Simulation summary

Formula & Space group & System & Theory & Result \\
\hline
Cd₄SnSSe₄ & R3m & keeping the Pb₄SnSSe₄ lattice & PBEsol & mean nearest-neighbour (NN) spacing 2.687 angstrom; mean distance d_avg of the 6 nearest atoms from the Cd site 3.052 angstrom \\
Cu₂NiSnO₄ & P2/m & - & PBEsol+SOC & net magnetic moment μ 0.25 μB/atom \\